orthorhombic cobalt boride Co5B16 (#51), for T = 600 K
functional: r²SCAN
median heat-carrier MFP: 24 nm
median group velocity of heat-carrying phonons: 4.9 km/s
median lifetime of the phonons responsible for heat conduction: 5.2 ps

triclinic barium vanadium fluoride BaVF6 (#2)
functional: r2SCAN+U
remark: without LO-TO splitting
top zone-centre optical mode: 617 1/cm

tetragonal nickel iron gallium oxide NiFeGaO4 (#91)
functional: r2SCAN+U and HSE06
remark: signs depend on the cell's orientation
piezoelectric matrix element d14 (strain-charge form): 0.0 pC/N

monoclinic potassium iron chromium oxide KFeCr2O8 (#12)
functional: r2SCAN+U
remark: without LO-TO splitting
top zone-centre optical mode: 1034 1/cm